First-principles data

r2SCAN+rVV10 predicts that the etch step (*Ge)(*GeH)2Ge(OH) + H2O(g) + H2O(g) → (*Ge)(*GeH)Ge(OH)2 + *GeH2 + H2O(g) (H2O breaking the Ge-Ge chain bond, with a second H2O as the proton's relay) on H-terminated Ge(110) (one H per surface Ge atom) (periodic slab with a lateral area of 1.36 nm²) has a Ge-O distance at the transition state (a bond that the reaction forms) of 1.89 Å, a O-H distance at the transition state (a bond that the reaction forms) of 1.10 Å, a Ge-H distance at the transition state (a bond that the reaction forms) of 1.92 Å, an O-H bond length at the saddle point, shorter of two broken bonds of 1.15 Å, an O-H distance at the TS (longer of the two bonds cleaved) of 1.35 Å and a TS bond distance of the Ge–Ge bond cleaved in the reaction of 3.50 Å.